Computed values

Ti2AlN (titanium aluminum nitride) [P6_3/mmc, no. 194], diffusion of interstitial Ag by RPBE on r2SCAN geometries (remark: not checked against measurements) -> activation energy for migration within the (001) plane 0.14 eV, upper limit on the migration energy for diffusion in all three dimensions 9.12 eV, transition-state solution energy of Ag, highest saddle, vs. elemental bulk Ag 2.62 eV
tantalum nitride [P-62m, no. 189], vacancy-assisted Ge migration, substitutional on the Ta site, paired with V_Ta by PBEsol on r2SCAN geometries (remark: not checked against measurements; a structure wasn't relaxed in its final electronic state; activation energies built on it missed their lab check) -> diffusion barrier along [001] 4.20 eV, upper bound on the migration barrier within the (001) plane 5.35 eV, upper limit on the migration energy for diffusion in all three dimensions 5.58 eV, highest saddle-point energy for solute jumps, relative to the most stable solute–vacancy pair 0.86 eV
vanadium aluminum carbide [P6_3/mmc, no. 194], diffusion of interstitial Pt by PBEsol on r2SCAN geometries (remark: not checked against measurements) -> activation energy for migration within the (001) plane 0.31 eV, upper limit on the migration energy for diffusion in all three dimensions 9.76 eV, transition-state solution energy of Pt, highest saddle, vs. elemental bulk Pt 2.09 eV
cubic boron arsenide, diffusion of interstitial C, path: the lowest for long-range travel, charge -2 by hybrid DFT (HSE06) (remark: an unconfirmed saddle; not checked against measurements) -> migration energy barrier 1.61 eV, pressure derivative of the migration barrier, dE_m/dP 0.0 Å3, dE_m/dε for in-plane biaxial strain, (001) plane (ε > 0 in tension, min. over orientations) -58 meV/%, highest slope of migration energy vs. tensile biaxial strain in the (001) plane among hop orientations 115 meV/%, lowest (signed) strain coefficient of the migration energy among orientations, under uniaxial tension along [110] -61 meV/%, max. dE_m/dε over orientations (uniaxial stress ∥ [110], tensile ε > 0) 126 meV/%
fcc gold, diffusion of Au-site Sn via Au vacancies, path: the lowest for long-range travel by DFT-PBEsol -> migration energy barrier 0.70 eV
iridium [Fm-3m, no. 225], vacancy-assisted Bi migration, substitutional on the Ir site, paired with V_Ir by optB86b-vdW on r2SCAN geometries (remark: not checked against measurements) -> migration energy for three-dimensional diffusion 2.64 eV, highest saddle-point energy for solute jumps, relative to the most stable solute–vacancy pair 0.60 eV, solute–vacancy binding energy (positive = attractive) 0.86 eV
ZrSi2 [Cmcm], Pt migration by the vacancy mechanism, on Zr's site, paired with a vacancy of Zr, axes c < a < b by DFT (r2SCAN) (remark: not checked against measurements; activation energies built on it missed their lab check) -> diffusion barrier along [100] 3.55 eV, upper bound on the migration barrier within the (010) plane 4.01 eV, upper limit on the migration energy for diffusion in all three dimensions 5.15 eV, highest saddle-point energy for solute jumps, relative to the most stable solute–vacancy pair 3.55 eV
molybdenum disilicide [I4/mmm, no. 139], vacancy-assisted Pd migration, substitutional on the Si site, paired with V_Si by RPBE on r2SCAN geometries (remark: not checked against measurements; an upper bound; activation energies built on it missed their lab check) -> activation energy for migration within the (001) plane 0.87 eV, upper limit on the migration energy for diffusion in all three dimensions 2.38 eV, highest saddle-point energy for solute jumps, relative to the most stable solute–vacancy pair 0.28 eV
titanium [P6_3/mmc, no. 194], vacancy-assisted K migration, substitutional on the Ti site, paired with V_Ti by optB86b-vdW on r2SCAN geometries (remark: not checked against measurements; a structure wasn't relaxed in its final electronic state) -> migration energy for three-dimensional diffusion 1.26 eV, highest saddle-point energy for solute jumps, relative to the most stable solute–vacancy pair 1.27 eV, solute–vacancy binding energy (positive = attractive) 1.11 eV
nickel [Fm-3m, no. 225], diffusion of Ni-site In via Ni vacancies, path: the lowest for long-range travel by DFT-PBEsol -> migration energy barrier 1.34 eV
HfO2 [Pca21], Cr migration by the interstitial mechanism, path: the lowest for long-range travel along one line, charge 0 by DFT-PBEsol (remark: a change of spin could lower the barrier; not checked against measurements) -> migration energy barrier 2.62 eV, pressure derivative of the migration barrier, dE_m/dP 4.6 Å3
tantalum disilicide [P6_222, no. 180], vacancy-assisted Ir migration, substitutional on the Ta site, paired with V_Ta by PBEsol on r2SCAN geometries (remark: not checked against measurements; an upper bound; a lower path may be missing; activation energies built on it missed their lab check) -> migration energy for three-dimensional diffusion 5.85 eV, highest saddle-point energy for solute jumps, relative to the most stable solute–vacancy pair 4.32 eV
diffusion of the pair of substitutional Al and a vacancy on Si sites along the coincidence interface of tetragonal WSi2(110) with Ti-terminated TiN(111), lattices matched 4:9 by surface cells, in-plane rotation 0.2°, TiN lattice strained to fit by 1.2% and 0.4% by DFT (r2SCAN) (remark: this method missed its lab check; an idealized interface) -> diffusion barrier along [-111] 2.12 eV, migration energy in the plane, orthogonal to [-111] 2.12 eV, migration barrier along the easiest direction, referenced to bulk 1.45 eV, migration barrier in the easiest direction minus the bulk's, plus the segregation energy 0.98 eV
diffusion of the interstitial B in bulk θ-CuAl2 by DFT (r2SCAN) (remark: this method missed its lab check) -> activation energy for migration 0.28 eV
rhodium aluminide [Pm-3m, no. 221], vacancy-assisted Ge migration, substitutional on the Al site, paired with V_Al by PBEsol on r2SCAN geometries (remark: not checked against measurements; an upper bound; activation energies built on it missed their lab check) -> migration energy for three-dimensional diffusion 2.24 eV, highest saddle-point energy for solute jumps, relative to the most stable solute–vacancy pair 1.73 eV
zirconium [P6_3/mmc, no. 194], vacancy-assisted Pt migration, substitutional on the Zr site, paired with V_Zr by DFT (r2SCAN) (remark: not checked against measurements) -> activation energy for migration within the (001) plane 0.97 eV, upper limit on the migration energy for diffusion in all three dimensions 1.01 eV, highest saddle-point energy for solute jumps, relative to the most stable solute–vacancy pair 0.97 eV, solute–vacancy binding energy (positive = attractive) 0.21 eV
niobium carbide [Fm-3m, no. 225], vacancy-assisted vanadium migration, substitutional on the Nb site, paired with V_Nb by PBEsol on r2SCAN geometries (remark: not checked against measurements; the ideal crystal is unstable in this method; activation energies built on it missed their lab check) -> migration energy for three-dimensional diffusion 4.81 eV, highest saddle-point energy for solute jumps, relative to the most stable solute–vacancy pair 3.95 eV
Ir-Al compound IrAl [Pm-3m, no. 221], vacancy-assisted vanadium migration, substitutional on the Al site, paired with V_Al by PBEsol on r2SCAN geometries (remark: not checked against measurements; activation energies built on it missed their lab check) -> migration energy for three-dimensional diffusion 3.36 eV, highest saddle-point energy for solute jumps, relative to the most stable solute–vacancy pair 3.36 eV
niobium disilicide [P6_222, no. 180], vacancy-assisted Pd migration, substitutional on the Si site, paired with V_Si by optB86b-vdW on r2SCAN geometries (remark: not checked against measurements; activation energies built on it missed their lab check) -> diffusion barrier along [001] 0.84 eV, upper limit on the migration energy for diffusion in all three dimensions 1.17 eV, highest saddle-point energy for solute jumps, relative to the most stable solute–vacancy pair 0.84 eV
wurtzite BeO [P63mc], Au migration by the interstitial mechanism, path: the lowest for long-range travel within one plane, charge +1 by hybrid DFT (HSE06) (remark: not checked against measurements) -> migration energy barrier 1.13 eV
Ti2AlC (titanium aluminum carbide) [P6_3/mmc, no. 194], vacancy-assisted Nb migration, substitutional on the Al site, paired with V_Al by DFT (r2SCAN) (remark: not checked against measurements; an upper bound; activation energies built on it missed their lab check) -> activation energy for migration within the (001) plane 0.72 eV, highest saddle-point energy for solute jumps, relative to the most stable solute–vacancy pair 0.65 eV
diffusion of the pair of substitutional S and a vacancy on Si sites along the (113) twin boundary in C54 TiSi2, axes ordered a < b < c by DFT-PBEsol (remark: not checked against measurements) -> diffusion barrier along [1-10] 1.45 eV, migration energy in the plane, orthogonal to [1-10] 1.68 eV, migration barrier along the easiest direction, referenced to bulk 0.46 eV, migration barrier in the easiest direction minus the bulk's, plus the segregation energy -1.37 eV
Ti3SiC2 [P63/mmc], Ta migration by the interstitial mechanism by RPBE on r2SCAN geometries (remark: not checked against measurements) -> activation energy for migration within the (001) plane 0.63 eV, transition-state solution energy of Ta, highest saddle, vs. elemental bulk Ta 3.04 eV, energy of the true interstitial relative to the lowest-energy configuration, in which it occupies a host site 0.40 eV, direct interstitial hopping barrier (no intermediate substitutional configuration) 0.82 eV
diffusion of the interstitial H along the coincidence interface of Al-terminated θ-CuAl2(001) with TiN(001), lattices matched 1:4 by surface cells, in-plane rotation 0°, TiN lattice strained to fit by 0.3% and 0.3% by DFT-PBEsol (remark: the same calculation in r2SCAN missed its lab check; an idealized interface) -> diffusion barrier along [010] 1.10 eV, diffusion barrier along [-100] 1.10 eV, migration barrier along the easiest direction, referenced to bulk 1.10 eV, migration barrier in the easiest direction minus the bulk's, plus the segregation energy 0.62 eV